DFT results

According to PBEsol, ZrMoN2 (space group P-6m2) has a lowest zone-centre optic mode frequency (negative when imaginary) of 175.7 cm^-1.
At the SevenNet-l3i5 (machine-learned potential) level, Mg2Cd3SeTe4 (space group Cm, monoclinic) shows a lowest zone-centre optic mode frequency (negative when imaginary) of 27.16 cm^-1.